Compound, Symmetry, Case, Method, Remark, Result
niobium arsenide, I4_1md, "freestanding 1.13 nm (112) film, thickness: 10 atomic layers, termination: asymmetric (Nb on top), adsorbate: Cl (ordered, top side only), coverage: 3.2 atoms/nm²", PBEsol on rescaled r²SCAN geometries, this method missed its lab check on elements' work functions, average work function of the top and bottom surfaces 4.55 eV
the gas-phase dissociative electron attachment e⁻ + MgCl(NEtMe) → MgCl + NEtMe⁻, -, -, B2GP-PLYP-D3(BJ)//ωB97X-D3(BJ), not checked against measurements, thermodynamic energy threshold E_thr at 0 K 2.33 eV
(2×1)-reconstructed Si(001) with all other surface sites left bare, -, "band of the Si-Cl stretch of Cl bonded to Si (one mode per cell) at the reacting site before the step Cl* + H* → HCl(g) (at the two atoms of one dimer (Si-Cl and Si-H)), 2.4 nm² supercell", r²SCAN+rVV10, not checked against measurements, IIR per cell (E ⊥ surface) 23 km/mol
monoclinic ZrO2, P21/c, "La on Zr's site next to Ta on Zr's site, charge -1, spin 1/2, about C1 symmetry, nucleus: O with 1 Ta at 2.04 Å and 2 Zr at 2.10 to 2.15 Å, 2.04 Å from the atom with the most spin", r²SCAN on HSE06 geometries, in a test radical the isotropic part was over 25% off the all-electron value, Fermi contact hyperfine coupling a_iso of ¹⁷O 0.21 MHz; ¹⁷O anisotropic HFCC A_aniso (A∥ = A_iso + 2A_aniso) -2.44 MHz
reaction Mo((CH3)3CN)2* → Mo(CH3C(CH2)(CH3)N)((CH3)3CN)* + H* on Mo/Si-terminated tetragonal MoSi2(110), -, -, r²SCAN+rVV10//rev-vdW-DF2, this method puts whole depositions too far uphill, "reaction energy E_rxn, non-interacting separate adsorbates 0.41 eV"
4H-silicon carbide, P6_3mc, "B–Mg complex (B_{Si}–Mg_{Si}), 4H polytype, charge 0, spin 3/2, on the quasi-cubic site of Si and the quasi-cubic site of Si, about C1 symmetry, nucleus: Mg with 4 C at 2.12 to 2.16 Å, part of the defect, 2.12 Å from the atom with the most spin", HSE06, "the ground state is unsure; the sign means little, as η is near 1", CQ(²⁵Mg) 3.40 MHz; EFG asymmetry parameter η 0.99
an extra Mg atom in amorphous silicon oxycarbide with 9% C and no H, -, "charge 0, mean over cells", HSE06 on r²SCAN geometries, not checked against measurements; the glass is a bond-switching model; a lower path may be missing, "effective migration barrier over 10 Å, measured from the lowest site 2.95 eV"
amorphous ternary oxide containing indium and zinc in a mole ratio of 1 to 1, -, metal with a share of the trapped electrons at interstitial H (charge -1; with two electrons trapped on metals), HSE06 ΔSCF on r²SCAN geometries, "not checked against measurements; a learned potential made the glass; without the cell's charged background, about 0.2 eV higher per unit of positive charge; most sites may ionize in a larger cell; most sites include a lasting rearrangement of the glass; most sites are probably less stable than at charge +1", average Zn 2p chemical shift at 13 zinc sites from the mean zinc binding energy in the defect-free film -0.12 eV; minimum Zn 2p core-level binding-energy shift over 13 Zn sites (relative to the Zn mean in the defect-free film) -0.47 eV; Zn 2p core-level binding energy shift relative to the Zn average in the defect-free film (maximum over 13 sites where the atom is Zn) 0.39 eV
O vacancy with 2 N in place of 2 O beside it near the interface of Al2O3 on GaN(0001), -, "0.8 Å deep in a-Al2O3 on Ga-face GaN (0001), interface 1", HSE06, one site in one model; the defect moves or rebonds away from this site, total spin magnetic moment (q = 0) 0.00 μ_B
"Hf0.75Zr0.25O2:Ge (Pca2₁, Ge on 6.25% of cation sites)", -, "cell relaxed to zero stress, single Hf23Zr7Ge2O64 SQS, all units switched together through Pbcm, oxygen penetrating the cation planes", r²SCAN, not checked against measurements, switching barrier Eb 184.1 meV per formula unit; end-point energy difference of the switching path (final minus initial) at fixed dopant arrangement -0.2 meV per formula unit; half of the polarisation reversal 2P_s along the c-axis 79.3 μC/cm2
cubic perovskite STO, -, "Ce-for-Sr substitution (Ce_{Sr}), chemical potentials referenced to the elemental phases", r²SCAN with HSE06 band edges, not checked against measurements, formation energy with the Fermi level at midgap -2.66 eV; q minimizing the formation energy E_f(q) at EF = Eg/2 above the VBM 2 e
A-type lanthana, -, Au-for-La substitution (Au_{La}), r²SCAN, -, Bader charge on Au for defect charge state q = +4 1.62 e; Bader charge on Au for defect charge state q = +3 1.11 e; Bader charge on Au for defect charge state q = +2 1.10 e; Bader charge on Au for defect charge state q = 0 1.07 e; Bader charge on Au for defect charge state q = -2 0.31 e; Bader charge on Au for defect charge state q = -4 -0.70 e
clean InAs(110) surface, -, "Hf atom (in C6H18HfN3; bonded to 3 N, and to As of the surface) of the adsorbed product of the step Hf(NMe2)4 → Hf(NMe2)3* + NMe2*, adsorbed at an areal density of 0.64/nm²", HSE06 ΔSCF on r²SCAN+rVV10 geometries, not checked against measurements; the product may have lower forms; less sure for a transition metal in a compound, Hf 4f7/2 BE shift vs. Hf coordinated by 4 N in a free TDMAH molecule -0.08 eV
NiSi2, Fm-3m, "free-standing 1.55 nm thick (111) film, 15 atomic layers, both faces Si-terminated and cut 0.78 Å above the next Ni layer, 300 K, current along [1-21]", RPBE on rescaled r²SCAN geometries, not checked against measurements, ballistic conductance per unit width for a Fermi level shift of -0.2 eV 7.90 G₀/nm
elementary step cyclo[C(C(CH)(CH3))CHCHC(CH3)(O)CHCH]* -> cyclo[C(C(CH)(CH3))CCHC(CH3)(O)CHCH]* + H* on the Ru(10-11) surface, -, -, r²SCAN+rVV10//rev-vdW-DF2, not checked against measurements, "reaction energy E_rxn, non-interacting separate adsorbates -0.42 eV"
reaction cod* → cyclo[CCH2CH2CHCHCH2CH2CH]* + H* on Al/Cu-terminated θ-CuAl2(101), -, "cod: 1,5-cyclooctadiene", harmonic transition-state theory on RPBE//rev-vdW-DF2, "the reactant is unbound in this method, so this means little", lg(k_fwd/s⁻¹) at 200 °C -0.9; lg(k_fwd/s⁻¹) at 300 °C 1.3; lg(k_fwd/s⁻¹) at 400 °C 2.8
[Ru(CH2N5)2(H2O)4] in aqueous solution, -, "octahedral, singlet, ligand bound by 2 ring N; ligand, in any protonation state: 5-aminotetrazolate", B3LYP-D4/C-PCM with 12 explicit outer waters, -, average distance from ruthenium to the nitrogen donor in the ligand's ring 2.026 angstrom; average Ru–OH₂ bond length 2.168 angstrom; number of hydrogen bonds accepted from the solute by outer-shell water molecules 5; number of H-bonds accepted by the solute from the outer waters 7
amorphous ternary oxide containing gallium and zinc in a mole ratio of 2 to 1, -, "O atom (bonded to 2 Ga and 1 Zn; 3.70 Å from the defect) at an O vacancy (charge 0; the missing O was bonded to 3 Ga; nearest metals Ga at 1.6 Å, Ga at 1.7 Å, Zn at 3.4 Å, Zn at 3.4 Å and Ga at 3.5 Å)", r²SCAN, not checked against measurements; a learned potential made the glass; includes a lasting rearrangement of the glass; with the core hole its sign may differ, "initial-state O 1s core-level binding energy shift relative to the O average in the defect-free film 0.44 eV; O 1s BE shift (initial state only, same atom, defective minus pristine) 0.29 eV"
sinoite (disilicon dinitride oxide), -, "Ge-for-Si substitution (Ge_{Si}), N↑ − N↓ equivalent to 1 μB at q = -1 and 0 μB at q = -2", HSE06 + one-dimensional multiphonon theory, "one charge is never the lowest (negative U); it has rearranged away from the named sites; the same atoms are lower as another defect; one vibration describes it poorly; depends on where the coupling is taken; such values missed their lab check badly, and real capture can be far faster", "σn (direct multiphonon, 300 K, q = -1) 9.7e-19 cm²; σn (direct multiphonon, 150 K, q = -1) 8e-21 cm²; σn (direct multiphonon, 450 K, q = -1) 7.5e-18 cm²; direct multiphonon electron capture coefficient at room temperature for the defect in charge state -1 1.7e-11 cm³/s; activation energy of the electron capture cross-section near 300 K, charge state -1 0.15 eV"
bare Ta(110), -, "reaction TiCl3* → TiCl2* + Cl* (further dissociation; following TiCl4 → TiCl3* + Cl*; the grafted Ti is bonded to four Ta of the surface), 1.23 nm² cell", r²SCAN+rVV10, not checked against measurements, Ea from the start of the path 0.00 eV; reverse barrier 0.07 eV; overall kinetic barrier (largest cumulative energy climb between any state and a later one) 0.00 eV
polar orthorhombic (Pca21) HfO2 with Ca on 6.25% of the cation sites and compensating vacancies on 3.12% of the O sites, -, "in-plane cell vectors of the polar phase's (001) plane scaled by +2% biaxial strain, own orientation of lowest energy, one special quasi-random Hf30Ca2O62 cell", HSE06 on r²SCAN+rVV10 geometries, not checked against measurements, theoretical VBM–CBM gap (counting any defect levels) 5.18 eV
β-Si3N4(0001) with 6.0 NH2 and 6.0 NH per nm², -, "band of the scissor of NH2 bonded to Hf (one mode per cell) at the reacting site before the step N-Hf(NH2)(NEtMe)2* + NH3 → N-Hf(NH2)2(NEtMe)* + HNEtMe (earlier: Hf(NEtMe)4 binds at N-H and loses NEtMe as HNEtMe, then NH3 replaces the grafted group's NEtMe with NH2, releasing HNEtMe), 1.5 nm² cell", rev-vdW-DF2, such values missed their lab check in r2SCAN+rVV10, wave number (harmonic) 1505 cm^-1
wurtzite AlN, P63mc, "Ca on Al's site next to Ti on Al's site, charge +1, spin 1/2, about C1 symmetry, nucleus: Al with 4 N at 1.85 to 1.90 Å, 1.9 Å from the atom with the most spin, the higher in isotropic coupling's size of 2 such", PBEsol on HSE06 geometries, -, ²⁷Al quadrupolar coupling constant 5.02 MHz; net spin within the atom's Voronoi cell -0.002 electrons
a-InGaZnO (In:Ga:Zn = 5:1:6), -, "In atom (bonded to 5 O at 2.02 to 2.55 Å), defect-free, melt-quenched sample 6", r²SCAN, "such values missed their lab check, which had only other elements; a learned potential made the glass", indium-115 quadrupolar coupling C_Q -415 MHz; EFG asymmetry parameter η 0.23
a-InGaZnO (In:Ga:Zn = 1:4:1), -, "O atom (bonded to 3 Ga; 2.75 Å from the defect) (the lower in coupling of 2 such) at interstitial H (charge -1; as H on metal; nearest metals Ga at 1.7 Å, Zn at 1.8 Å, Ga at 2.8 Å, Ga at 3.0 Å and Ga at 3.1 Å)", r²SCAN, such values missed their lab check; a learned potential made the glass; usually not the lowest form at this charge, ¹⁷O C_Q -5.95 MHz; EFG asymmetry parameter η 0.76
chlorine-covered germanium (001) 2×1 surface, -, "neutral Pb atom on Ge's site, surface cell area 1.28 nm²", r²SCAN+rVV10, this method missed its lab check, "E_seg(9→1), top layer, negative = favourable -0.20 eV; E(layer 2) − E(layer 9) -0.16 eV; ΔE_seg (L9 → L3, trough site between dimer rows), <0 favourable -0.23 eV; energy change on moving the atom from the ninth to the third layer, beneath a dimer row 0.03 eV; layer-9-to-layer-4 segregation energy, inter-row position, negative values favour segregation -0.17 eV; E_seg(9→4), site below a dimer row, negative = favourable 0.12 eV"
zinc-blende ZnS, F-43m, "Ag on Zn's site next to a vacancy of S, charge +1, atom: Ag with 3 S at 2.42 Å, part of the defect", PBEsol ΔSCF on r²SCAN geometries, "such values missed their lab check, which had only other elements", ΔEB(Ag 3d) relative to Ag_Zn (q = -1) 1.21 eV
beta-Ga2O3, C2/m, "Mo on Ga's site, charge +2, spin 1/2, on the Ga site with 6 O at a mean 2.00 Å, about Cs symmetry, nucleus: Ga with 4 O at 1.81 to 1.94 Å, 3.38 Å from the atom with the most spin", PBEsol on HSE06 geometries, the isotropic part lacks core polarization, Fermi contact term for ⁶⁹Ga 8.46 MHz; Ga-69 dipolar hyperfine constant A_dip (A∥ = A_iso + 2A_dip) 0.45 MHz
rutile titania, -, "Al–Mg complex (Al_{Ti}–Mg_{Ti}), charge 0, spin 1/2, about C1 symmetry, nucleus: Ti with 6 O at 1.80 to 2.11 Å, 3.93 Å from the atom with the most spin", PBEsol on HSE06 geometries, "a lower, rearranged state exists", A_iso(⁴⁷Ti) -1.03 MHz; ⁴⁷Ti anisotropic hyperfine coupling b (A∥ = a + 2b) -0.37 MHz; net spin within the atom's Voronoi cell 0.000 electrons
substitutional platinum on an nickel site in a-Ni55W45, -, site-averaged, PBEsol on r²SCAN geometries, not checked against measurements; a learned potential made the glass, substitutional formation energy referenced to bulk Pt and bulk Ni -0.10 eV
O diffusion along the Σ19 (116)[1-10] symmetric tilt grain boundary in bcc W, -, -, r²SCAN, this method missed its lab check, "O_i migration barrier, [1-10] direction 1.12 eV; O_i migration barrier, [33-1] direction 3.54 eV"
reaction SiCl4* → SiCl3* + Cl* on Si-terminated IrSi(011) (axes b < a < c) precovered with 3.8 PF3 per nm², -, 1.57 nm² surface supercell, optB88-vdW//rev-vdW-DF2, the same calculation in rev-vdW-DF2 missed its lab check on clean surfaces' barriers, activation energy from the adsorbed reactant 1.47 eV; apparent activation energy relative to the gas-phase reactant 0.87 eV; ΔETS relative to the clean surface (gas-phase reference for both) 0.54 eV